monoclinic IrCo2Sr3O9 (space group C2, monoclinic) / r²SCAN+U / mean Bader basin volume (Sr): 15.7 Å³ / mean Bader basin volume (Co): 7.3 Å³ / mean Bader basin volume (Ir): 10.2 Å³ / mean Bader basin volume (O): 12.1 Å³
Co3Mn3V2O16 (space group P1) / r²SCAN+U / mean Bader basin volume (Co): 7.1 Å³ / mean Bader basin volume (Mn): 6.7 Å³ / mean Bader basin volume (V): 6.4 Å³ / mean Bader basin volume (O): 11.6 Å³
monoclinic AlAcBaSe4 (space group P21/m, monoclinic) / r²SCAN+rVV10 / mean Bader basin volume (Ba): 28.0 Å³ / mean Bader basin volume (Al): 5.7 Å³ / mean Bader basin volume (Ac): 25.4 Å³ / mean Bader basin volume (Se): 37.3 Å³
tetragonal Tl3Er5 (space group I4/mcm, tetragonal) / r2SCAN / mean Bader basin volume (Er): 20.8 Å³ / mean Bader basin volume (Tl): 38.9 Å³
Mg14ZrCu (space group Amm2) / r2SCAN / mean Bader basin volume (Mg): 16.2 Å³ / mean Bader basin volume (Zr): 61.3 Å³ / mean Bader basin volume (Cu): 46.9 Å³
C14H14N2S3 (space group P-1) / r²SCAN+rVV10 / mean Bader basin volume (C): 10.5 Å³ / mean Bader basin volume (H): 6.1 Å³ / mean Bader basin volume (N): 13.7 Å³ / mean Bader basin volume (S): 27.3 Å³
orthorhombic In2Sr3As4 (space group Pnnm, orthorhombic) / r²SCAN+rVV10 / mean Bader basin volume (Sr): 20.0 Å³ / mean Bader basin volume (In): 23.2 Å³ / mean Bader basin volume (As): 37.6 Å³
orthorhombic SnHf3B (space group Cmcm, orthorhombic) / r2SCAN / mean Bader basin volume (Hf): 16.2 Å³ / mean Bader basin volume (Sn): 29.7 Å³ / mean Bader basin volume (B): 16.6 Å³
monoclinic CrCeP2N6 (space group C2/c, monoclinic) / r2SCAN / mean Bader basin volume (Ce): 15.5 Å³ / mean Bader basin volume (Cr): 7.4 Å³ / mean Bader basin volume (P): 3.4 Å³ / mean Bader basin volume (N): 12.7 Å³
tetragonal Au2AgCa5 (space group I4/mcm, tetragonal) / r2SCAN / mean Bader basin volume (Ca): 17.3 Å³ / mean Bader basin volume (Ag): 56.9 Å³ / mean Bader basin volume (Au): 41.5 Å³
triclinic Fe2HgRbBr8 (space group P-1, triclinic) / r²SCAN+U+rVV10 / mean Bader basin volume (Rb): 29.1 Å³ / mean Bader basin volume (Hg): 22.3 Å³ / mean Bader basin volume (Fe): 13.6 Å³ / mean Bader basin volume (Br): 38.4 Å³
trigonal WScBiO6 (space group P-31c, trigonal) / r2SCAN / mean Bader basin volume (Bi): 17.8 Å³ / mean Bader basin volume (Sc): 8.3 Å³ / mean Bader basin volume (W): 8.6 Å³ / mean Bader basin volume (O): 14.1 Å³
triclinic Ti13Se24 (space group P-1, triclinic) / r2SCAN / mean Bader basin volume (Ti): 9.7 Å³ / mean Bader basin volume (Se): 28.8 Å³
orthorhombic Co2Mn8C (space group Pmmm, orthorhombic) / r2SCAN / mean Bader basin volume (Mn): 12.0 Å³ / mean Bader basin volume (Co): 13.8 Å³ / mean Bader basin volume (C): 10.8 Å³
triclinic C32H28N2O6S2 (space group P-1, triclinic) / r²SCAN+rVV10 / mean Bader basin volume (C): 9.4 Å³ / mean Bader basin volume (H): 6.7 Å³ / mean Bader basin volume (O): 16.0 Å³ / mean Bader basin volume (N): 11.1 Å³ / mean Bader basin volume (S): 24.3 Å³
NpSb (space group Fm-3m) / r²SCAN+rVV10 / mean Bader basin volume (Np): 24.2 Å³ / mean Bader basin volume (Sb): 38.7 Å³
Ti2VZn (space group P4/mmm) / r2SCAN / mean Bader basin volume (Ti): 12.6 Å³ / mean Bader basin volume (V): 18.5 Å³ / mean Bader basin volume (Zn): 19.1 Å³
rhombohedral AcCsPo2 (space group R-3m, rhombohedral) / r²SCAN+rVV10 / mean Bader basin volume (Cs): 42.5 Å³ / mean Bader basin volume (Ac): 29.1 Å³ / mean Bader basin volume (Po): 60.0 Å³
Y2InSe (space group R-3m) / r²SCAN+rVV10 / mean Bader basin volume (Y): 17.4 Å³ / mean Bader basin volume (In): 39.6 Å³ / mean Bader basin volume (Se): 30.9 Å³
trigonal Mo2WTe2Se4 (space group P3m1, trigonal) / r²SCAN+rVV10 / mean Bader basin volume (W): 14.7 Å³ / mean Bader basin volume (Mo): 14.8 Å³ / mean Bader basin volume (Te): 29.9 Å³ / mean Bader basin volume (Se): 25.5 Å³
orthorhombic AgSr2Sb (space group Amm2, orthorhombic) / r²SCAN+rVV10 / mean Bader basin volume (Sr): 22.0 Å³ / mean Bader basin volume (Ag): 38.9 Å³ / mean Bader basin volume (Sb): 46.5 Å³
Cd2FeGeO4 (space group P1) / r²SCAN+U / mean Bader basin volume (Cd): 18.5 Å³ / mean Bader basin volume (Fe): 11.1 Å³ / mean Bader basin volume (Ge): 7.8 Å³ / mean Bader basin volume (O): 13.5 Å³
rhombohedral AuRh8La3 (space group R-3m, rhombohedral) / r2SCAN / mean Bader basin volume (La): 20.1 Å³ / mean Bader basin volume (Rh): 17.5 Å³ / mean Bader basin volume (Au): 21.1 Å³
triclinic C22H24La2O16 (space group P-1, triclinic) / r²SCAN+rVV10 / mean Bader basin volume (La): 17.7 Å³ / mean Bader basin volume (H): 5.2 Å³ / mean Bader basin volume (C): 9.0 Å³ / mean Bader basin volume (O): 16.5 Å³
michenerite (PdBiTe) / r²SCAN+rVV10 / mean Bader basin volume (Bi): 26.0 Å³ / mean Bader basin volume (Pd): 19.8 Å³ / mean Bader basin volume (Te): 29.0 Å³
orthorhombic Pa2NiLiS5 (space group Cmc21, orthorhombic) / r2SCAN / mean Bader basin volume (Li): 3.6 Å³ / mean Bader basin volume (Ni): 12.0 Å³ / mean Bader basin volume (Pa): 18.8 Å³ / mean Bader basin volume (S): 22.5 Å³
rhombohedral InMg3La4 (space group R-3m, rhombohedral) / r2SCAN / mean Bader basin volume (La): 30.8 Å³ / mean Bader basin volume (Mg): 28.4 Å³ / mean Bader basin volume (In): 41.5 Å³
Cu2Au13 (space group P-1) / r2SCAN / mean Bader basin volume (Cu): 11.6 Å³ / mean Bader basin volume (Au): 17.6 Å³
tetragonal SnPd6SbTe (space group I4mm, tetragonal) / r2SCAN / mean Bader basin volume (Pd): 17.2 Å³ / mean Bader basin volume (Sn): 15.7 Å³ / mean Bader basin volume (Sb): 25.9 Å³ / mean Bader basin volume (Te): 24.5 Å³
monoclinic CrCaSi2O6 (space group C2/c, monoclinic) / r²SCAN+U / mean Bader basin volume (Ca): 11.9 Å³ / mean Bader basin volume (Cr): 9.8 Å³ / mean Bader basin volume (Si): 2.8 Å³ / mean Bader basin volume (O): 14.7 Å³
monoclinic FeSrF5 (space group P21/c, monoclinic) / r²SCAN+U / mean Bader basin volume (Sr): 17.0 Å³ / mean Bader basin volume (Fe): 7.3 Å³ / mean Bader basin volume (F): 16.7 Å³
tetragonal SnCuV2 (space group P4/mmm, tetragonal) / r2SCAN / mean Bader basin volume (V): 12.5 Å³ / mean Bader basin volume (Cu): 15.2 Å³ / mean Bader basin volume (Sn): 20.9 Å³